First-principles data

## Ba₂Pd₆CuP (barium palladium copper phosphide) [R3̄m, No. 166]
PET-OMat-S (machine-learned potential) results
remark: without LO-TO splitting
top optical phonon: 385 cm⁻¹